First-principles data

Q: What does MACE-MPA-0 (machine-learned potential) give for Mn2Ni10AlGa3 [Amm2]?
A: The formation energy is -0.3 eV/atom.

Task: estimate the DFT (PBEsol) result for a neutral N vacancy (site 2 of 7) in YSc5InN7 [Cm] (28-atom cell) (remark: doubtful).
Answer: calculated maximum bandgap in the neighbourhood of the Fermi energy 0.376 eV

Q: What does DFT (r2SCAN) give for I substituting for Se in Bi4SeS [P-3m1] (1 in 6)?
A: The D(E) averaged from about 0.4 eV below to about 0.4 eV above EF is 0.420 states/eV per atom.

Q: What does DFT (r2SCAN) give for a thin film exposing the (001) face of Au-Cu compound Au₂Cu₃ (thickness ~15 Å, Ag replacing the outermost Au atoms)?
A: The work function φ is 4.2 eV.

Task: estimate the hybrid DFT (HSE06) result for the (110) surface of La4YCu5 [P4/mmm] (10.0 Å film).
Answer: work function φ 2.9 eV

Q: What does hybrid DFT (HSE06) give for neutral Va_{La} in lanthanum zinc germanide (La₂ZnGe) [Fm-3m] (supercell size: 32 atoms) (remark: doubtful: the average over energy may be far from the value at the Fermi level itself, and can even change the other way)?
A: The D(E) averaged from about 0.4 eV below to about 0.4 eV above EF is 0.519 states/eV per atom.

Q: What does hybrid DFT (HSE06) give for Mn3PtNi4 [C2/m]?
A: The D(E) averaged from about 0.4 eV below to about 0.4 eV above EF is 0.320 states/eV per atom, the spin polarisation near the Fermi level is -38.29 % and the largest atomic spin magnetic moment is 3.982 μB.

Q: What does vdW-DF3-opt2 give for Y₃In₃Se₂S₄ [P1]?
A: The reciprocal of the direction-averaged inverse hole effective mass is 0.307 m_e and the mixing enthalpy with respect to R3m YInSe₂ and R3m YInS₂ is 2.046 meV atom⁻¹.

Task: estimate the r2SCAN+rVV10 result for a neutral Mo-on-Se antisite (site 9 of 10) in Ta3MoVSe10 [R3m] (45-atom cell).
Answer: average nearest-neighbor outward relaxation at the defect site -0.103 Å and maximum host-atom displacement Δr_max 0.248 Å

Q: What does DFT (LDA) give for Hf₂N₂O [I4/mmm]?
A: The calculated VBM–CBM gap is 1.7 eV.

Task: estimate the DFT (PBEsol) result for a thin film exposing the (100) face of Mn-Au compound MnAu₃ (thickness ≈ 8 Å).
Answer: work function φ 4.9 eV

Task: estimate the DFT (PBEsol) result for Mn3WFe2B4 [Amm2].
Answer: total magnetic moment per atom 0.8 μB per atom

Q: What does SevenNet-0 (machine-learned potential) give for hafnium zirconium tin germanide (Hf₅ZrSn₂Ge) [Amm2]?
A: The formation energy is -0.5 eV/atom.

Q: What does DFT (PBEsol) give for Sn substituting for Co in Co2FeAl [Fm-3m] (1 in 16)?
A: The D(E) averaged from about 0.4 eV below to about 0.4 eV above EF is 0.603 states/eV per atom, the spin polarisation near the Fermi level is -33.12 %, the M_tot per cell is 39.77 μB and the largest atomic spin magnetic moment is 2.774 μB.

Task: estimate the hybrid DFT (HSE06) result for Cu_{Ru} in ruthenium gallium boride (Ru₂GaB) [C2/c] (1 of 12 replaced) (remark: doubtful: it includes the strain energy of another functional's geometry).
Answer: substitution energy E_sub 1.5 eV

Q: What does r2SCAN+rVV10 give for Ba₂La₂CoTe₂O₁₂ [R-3]?
A: The formation energy is -2.5 eV/atom.

Q: What does r2SCAN+SOC give for S_{Se} (next to 3 Ba and 3 La) in barium lanthanum selenide (BaLa₂Se₃) [P-3m1] (1 of 12 replaced)?
A: The D(E) averaged from about 0.4 eV below to about 0.4 eV above EF is 0.452 states/eV per atom.

Task: estimate the hybrid DFT (HSE06) result for the (11-20) surface plane of zinc molybdenum nitride (ZnMoN₂) [P6₃/mmc] (7.2 Å thin film).
Answer: IP 4.2 eV

Task: estimate the BEEF-vdW result for the (100) surface of LiAuS2 [C2/m] (13.4 Å film).
Answer: IP 6.4 eV

Task: estimate the BLYP result for Zr substituting for Y in YCu4 [Fmmm] (1 in 6) (remark: doubtful: it includes the strain energy of another functional's geometry).
Answer: substitution energy E_sub 0.7 eV

Task: estimate the hybrid DFT (HSE06) result for neutral Va_{Ag} (next to 5 Ag, 5 Al and 2 Y) in Y-Ag-Al compound YAg₇Al₅ [C2] (26-atom cell, chemical potentials of the pure elements) (remark: doubtful: it includes the strain energy of another functional's geometry).
Answer: defect formation energy 1.0 eV

Q: What does v2-sregTM give for neutral Rh_{Ir} in Ti-Ir-Rh compound Ti₄IrRh [P4/mmm] (supercell size: 24 atoms)?
A: The D(E) averaged from about 0.4 eV below to about 0.4 eV above EF is 0.585 states/eV per atom.

Q: What does HSE12s give for the (110) surface of Mg3La4Ge [P4/mmm] (8.3 Å film)?
A: The work function φ is 3.2 eV.

Task: estimate the r2SCAN+SOC result for palladium telluride (Pd₃Te₈) [R-3].
Answer: D(E) averaged from about 0.4 eV below to about 0.4 eV above EF 0.507 states/eV per atom

Q: What does DFT (r2SCAN) give for tin telluride (Sn₂Te₅) [C2/m]?
A: The mean atomic volume is 37 Å³/atom.

Q: What does hybrid DFT (HSE06) give for the (11-20) surface plane of ordered Sn₀.₂Ge₀.₈S₀.₄Te₀.₆ [R3m] (6.1 Å thin film)?
A: The IP is 5.2 eV.

Q: What does DFT (PBEsol) give for B_{Si} (site 3 of 5) in Sn₃Ge₄Si₅ [Pm] (1 of 10 replaced)?
A: The D(E) averaged from about 0.4 eV below to about 0.4 eV above EF is 0.144 states/eV per atom.

Task: estimate the SG4 result for Sn2Si4CGe5 [R3].
Answer: D(E) averaged from about 0.4 eV below to about 0.4 eV above EF 0.158 states/eV per atom

Task: estimate the DFT (PBEsol) result for Cd6MgZnS6Se2 [Fmm2].
Answer: mean atomic volume 25 Å³/atom

Q: What does DFT (PBEsol) give for Se_{Sb} (site 3 of 3) in ordered Ga₀.₈Al₀.₂Sb [F222] (1 of 15 replaced) (remark: doubtful)?
A: The substitution energy E_sub is -0.5 eV.

Task: estimate the DFT (r2SCAN) result for the (0001) surface of CrAl3 [P63/mmc] (9.1 Å film).
Answer: total magnetic moment per atom 0.8 μB per atom

Task: estimate the DFT (PBEsol) result for Cd_{Ag} (site 1 of 4) in silver chloride (AgCl) [R3m] (1 of 16 replaced).
Answer: cell length a 4.184 Å, c lattice constant 40.72 Å, ⟨d⟩ from the doped site to its 4 NNs 2.561 Å and ΔV_atom/V_atom 0.918 %